Calculated properties

compound, symmetry, case, theory, remark, result
gas-phase reaction MoCp2 + Si(OH)(CH3)(OSiH3)2 → MoH(OSi(CH3)(OSiH3)2)Cp2, -, second reactant: a molecular model of a silanol beside a methyl; surface modeled: a low-k organosilicate, ωB97M-V//ωB97X-D3(BJ), not checked against measurements, "activation enthalpy at 298 K (from separated reactants, triplet path) 82.4 kJ/mol"
reaction CH3OH* + F* → CH3O* + HF* on Ir(211) precovered with 12.8 F per nm², -, in-plane cell area 1.09 nm², rev-vdW-DF2, "this method missed its lab check on clean surfaces' barriers; the layer rearranges into a higher form than its reference, and a lower one may exist; it binds differently on the clean surface; the clean surface's value is doubtful; the top lies below the separated reactants or products", "energy of the transition state less that on the clean surface, both relative to the gas 0.47 eV"
alpha-germanium selenide, Pnma, Cr_i, r2SCAN+rVV10, -, "distance from the Cr atom to its nearest neighbour, Ge (charge +3) 2.48 Å; distance from the Cr atom to its nearest neighbour, Se (charge -1) 2.43 Å"
an extra Ag atom in amorphous ZrSiO4, -, "charge +2, mean over cells' lowest sites", r2SCAN, this method missed its lab check; a learned potential made the glass, distance from Ag to its nearest atom 2.17 Å
"indium gallium oxide (amorphous, 1 In per 2 Ga)", -, "O atom (bonded to 1 In and 2 Ga at 1.80 to 2.14 Å), sample 8, generated by quenching, no defect introduced", r2SCAN with semicore states, such values missed their lab check; a learned potential made the glass, quadrupole coupling C_Q of ¹⁷O 4.75 MHz
cubic gallium phosphide, -, "O_P–H_i center, charge +1, spin 1/2, about Cs symmetry, nucleus: P with 4 Ga at 2.34 to 2.36 Å, 2.34 Å from the atom with the most spin", DD-PBE0 on HSE06 geometries, this charge is never the stable one, net spin on the atom (in its Voronoi cell) 0.043 electrons
Ge dangling bond backed by two Ge atoms and one Si atom near the interface of SiO2 on Si0.25Ge0.75(001) at its own lattice constant, -, "0.5 Å into the Si0.25Ge0.75 from interface 2, total charge 0, reaction: Ge• + HCl → Ge-Cl + H", LC-ωPBE + transition-state theory with a kT/h prefactor, one path at one site in one model; a route with other bond changes is lower; not checked against measurements, log10 of the zero-point-corrected forward rate per second (at 125 °C) -2.5; log10 of the zero-point-corrected forward rate per second (at 400 °C) 4.0; log10 of the zero-point-corrected reverse rate per second (at 125 °C) 9.5; log10 of the zero-point-corrected reverse rate per second (at 400 °C) 11.1
pristine (111) facet of Pd, -, "ordered monolayer of the amine C18H39N (R-NH2 → RNH2*, R = octadecyl), packing density 5.09 molecules/nm², 1 per supercell", rev-vdW-DF2, r2SCAN+rVV10's magnetism here may be an artefact, number of gauche bonds in the tails 0 per cell; mean number of bonds to the surface 1 per molecule; bond length from the molecule's N to the surface's Pd 2.20 Å
C_O + H near the interface of amorphous Al2O3 on amorphous InGaZn4O7, -, "in the amorphous Al2O3, 0.3 Å away from interface 1", r2SCAN, one site in one model; a metastable level in HSE06; the passivant doesn't stay bonded at the defect; includes a wider rearrangement of the stack; an unsure charge correction; the same calculation in HSE06 missed its lab check, transition level above valence band of amorphous InGaZn4O7 (+6/+5) 1.00 eV
reaction ZrCp2Cl2* → Zr(cyclo[CCHCHCHCH])CpCl2* + H* on Al-terminated D023-ZrAl3(110), -, -, harmonic transition-state theory on RPBE//rev-vdW-DF2, -, "log10 of the forward rate constant in s⁻¹ (200 °C) 1.9; log10 of the forward rate constant in s⁻¹ (300 °C) 3.7; log10 of the forward rate constant in s⁻¹ (400 °C) 5.0; log10 of the backward rate constant in s⁻¹ (300 °C, per site at unit coverages) 6.8; log10 of the reaction probability per collision from the gas (300 °C) -14.0"
w-aluminum nitride, -, "Be_Al–Y_Al center, charge -1, atom: Y with 5 N at 2.13 to 2.75 Å, part of the defect", HSE06 ΔSCF on r2SCAN geometries, "such values missed their lab check, which had only other elements", core-level Y 3d binding-energy shift (relative to Y on Al's site at charge 0) -0.61 eV
Mo, Im-3m, "ordered alloy with Ca on 1 of 16 Mo sites, neutral Mo15Ca cell of symmetry Pm-3m, in tension along [100], other stresses relaxed", r2SCAN, -, "transverse strain (perpendicular to the load and to [010], at 15% tensile strain) -4.0 %"
orthorhombic (Pca2_1) Hf0.5Zr0.5O2(001) ferroelectric capacitor with Ni(110) electrodes at zero bias, -, "8 cation layers thick, ordered alloy, fcc Ni strained to match the film, abrupt interfaces, single domain, polarization relative to cubic fluorite", LDA on r2SCAN+rVV10 geometries, the same calculation in r2SCAN+rVV10 missed its lab check; includes any change in the interface's bonding, change in the electron barrier on polarization switching (pointing away from the electrode minus toward it) -0.87 eV
TiC, Fm-3m, "Hf migration by the vacancy mechanism, on Ti's site, paired with a vacancy of Ti", r2SCAN, this method missed its lab check; a lower path may be missing, activation energy of diffusion at a fixed vacancy concentration 5.81 eV
(10-14) surface of MnCl2, -, "reaction Mn(OiPr)* + Cl* → Mn vacancy + MnCl(OiPr)(g) at a top Mn atom (originally bonded to 5 Cl), surface area of 1.58 nm² per cell", RPBE//r2SCAN+rVV10, not checked against measurements, desorption energy of the etch product 0.71 eV
interstitial O near the interface of amorphous Al2O3 on amorphous In3GaZn2O8, -, "2.6 Å into the amorphous In3GaZn2O8 from interface 2, bonded to 1 O + 1 Zn at charge +1, bonded to 1 Ga + 1 In + 1 Zn at charge -2, Fermi level at the VBM of amorphous In3GaZn2O8, against O2 molecules", HISS, one site in one model; not converged with the cell's size; not checked against measurements, formation energy (charge +1) -0.76 eV
Cl:Si0.5Ge0.5(100)-2×1 with one terminal Cl on each of the two atoms of every dimer, -, "one impact of a neutral 25 eV Xe atom, impinging normally, impact parameters 0.53 Å (Cl, 2.0 Å above the top) and 1.22 Å (Ge, at the top), slab 0 K, at the peak-force instant for the projectile", RPBE on r2SCAN geometries, "not checked against measurements; one trajectory, not a mean", potential energy (relative to the slab at rest and the projectile far away) 9.29 eV
pristine (0001) facet of Re, -, "ordered monolayer of the phosphonic acid C6H7O3P (R-PO(OH)2 → RPO3H* + ½ H2, R = phenyl), packing density 3.81 molecules/nm², 2 per supercell", rev-vdW-DF2, not checked against measurements, "reaction energy per molecule (from the uncoated surface and the gas, negative if favourable) -2.58 eV; reaction energy per area (from the uncoated surface and the gas, negative if favourable) -9.9 eV/nm²; work function of the uncoated surface 5.27 eV"
ordered Hf0.5Zr0.5O2, Cmmm, "K_Zr, μi = μi(pure element) for every species", r2SCAN with HSE06 band edges, not checked against measurements, formation energy with Fermi level in mid gap 8.64 eV; most stable charge with Fermi level in mid gap -3 e
(0001) face of alpha-quartz SiO2 bearing 9.7 geminal silanols per square nanometer, -, "etch step (*O)SiF3 + H(g) → *OH + SiF3(g) (H• breaking the last Si-O back bond, from the O side; once the site has reacted with 1 HF), simulation cell of 1.44 nm²", r2SCAN+rVV10, -, zero-point correction to the reaction energy (from the separated reactants to the separated products) 0.22 eV
hydroxylated (0001) surface of α-Al2O3 at a bridging OH coverage of 15.3 nm⁻², -, "band of the bend of OH bonded to two Al (one mode per cell) at the reacting site before the step O-MoCl4* + H2O → O-MoCl3(OH)* + HCl (earlier: MoCl5 binds at O-H and loses Cl as HCl), in-plane cell area of 1.4 nm²", rev-vdW-DF2, such values missed their lab check in r2SCAN+rVV10, harmonic wavenumber 859 cm-1
indium gallium zinc oxide, R3m, "K_In, ordered structure, -2 charge state", HSE06, its small supercell probably lowers the symmetry, on-site force constant of K (softest direction) 3.8 eV/Å²; on-site force constant of K (intermediate direction) 9.5 eV/Å²; on-site force constant of K (stiffest direction) 9.5 eV/Å²
V_O + 2 H near the a-HfO2/a-Al2O3 interface, -, "in the amorphous Al2O3, 0.1 Å away from interface 1", HSE06, "one site in one model; a lower structure may be missing; the passivant doesn't stay bonded at the defect; binding against interstitial H probably comes from the glass's unlike sites, not an attraction; includes a wider rearrangement of the stack; not checked against measurements", binding energy (positive if bound) relative to 2 separate atoms of interstitial H 4.6 Å into the amorphous Al2O3 (Fermi level at mid-gap of amorphous HfO2) 0.45 eV
gas-phase ligand exchange between WBr5 and SiCl4 to form WBr4Cl and SiBrCl3, -, -, PW6B95-D3(BJ)//ωB97X-D3(BJ), not checked against measurements; strong spin-orbit coupling is left out, reaction enthalpy at 298 K 8.6 kJ/mol
monoclinic zirconium dioxide, P2_1/c, "Co_Zr, charge +2, spin 5/2, about C1 symmetry, nucleus: Zr with 7 O at 2.02 to 2.28 Å, 3.93 Å from the atom with the most spin", HSE06, "hardly checked against measurements for such a metal; a lower, rearranged state exists; the ground state is unsure; the isotropic part is numerically unsure by about 3 MHz; the isotropic part lacks core polarization", isotropic ⁹¹Zr hyperfine coupling a 4.05 MHz
bare rutile TiO2(110), -, "ordered monolayer of the carboxylic acid C13H10O2 (R-COOH → RCOO* + H*, R = biphenyl-4-yl, H* on a surface anion)", optB88-vdW on rev-vdW-DF2 geometries, "not checked against measurements; sensitive to the slab's thickness; a small difference, which magnifies errors", "reaction energy per added molecule (on going from 2.61 to 3.49 per nm², negative if favourable) -2.3 eV"
"indium zinc oxide (amorphous, 5 In per 1 Zn)", -, "O atom (bonded to 3 In; 3.75 Å from the defect) at an O vacancy (charge 0; the missing O was bonded to 2 In and 2 Zn; nearest metals In at 1.6 Å, Zn at 1.9 Å, In at 2.2 Å, Zn at 2.7 Å and In at 3.8 Å)", HSE06 on r2SCAN geometries, such values missed their lab check; a learned potential made the glass; it may ionize in a larger cell, quadrupole coupling C_Q of ¹⁷O 3.22 MHz
gaseous CHBrI, -, name: bromoiodomethyl radical, binary-encounter-Bethe (BEB) theory on G0W0 levels//ωB97X-D3(BJ), not checked against measurements, total electron-impact ionization cross section at 70 eV 12.1 Å²; total electron-impact ionization cross section at 100 eV 11.2 Å²; total electron-impact ionization cross section at 200 eV 8.29 Å²; total electron-impact ionization cross section at 500 eV 4.61 Å²; total electron-impact ionization cross section at 1000 eV 2.73 Å²
LaCl3(10-10), -, "ligand transfer Cl* + HCOOH → HCOO* + HCl, which hands HCOO to a top La atom (originally bonded to 8 Cl), 1.96 nm² cell", r2SCAN+rVV10, -, length of the new O-La bond in the product 2.34 Å
alpha-gallium nitride, -, "Mn_Ga–Sc_Ga center, charge 0, spin 2, about Cs symmetry, nucleus: Mn with 4 N at 1.92 to 2.04 Å, part of the defect and with the most spin", DD-PBE0 on HSE06 geometries, not checked against measurements, quadrupole coupling eQVzz/h of ⁵⁵Mn 56.0 MHz
amorphous In-Ga-Zn oxide (In:Ga:Zn = 1:1:2), -, "O atom (bonded to 1 Ga and 3 Zn; 3.01 Å from the defect) at an O vacancy with one H 3.4 Å away (charge -1; as H on metal; the missing O was bonded to 1 Ga and 3 Zn; the metals nearest to the vacant site are Zn at 1.5 Å, Ga at 1.6 Å, Zn at 2.8 Å, Zn at 3.3 Å and Zn at 3.4 Å)", r2SCAN, "not checked against measurements; a learned potential made the glass; metals trap two of the electrons, and in HSE06 such forms are almost never as stable as charge +1; without the cell's charged background, about 0.2 eV higher per unit of positive charge; with the core hole its sign may differ", initial-state O 1s binding-energy shift (relative to its element's mean in the defect-free film) 0.79 eV; initial-state O 1s binding-energy shift (relative to the same atom without the defect) 0.25 eV
"InMe3 adsorbed on GaAs(100)-(2×2), ending in As dimers with one H each", -, "coverage 0.78 per nm², intact", r2SCAN+rVV10, "not checked against measurements; at best metastable, as a reacted form is lower in r2SCAN+rVV10", adsorption energy (negative if bound) -0.87 eV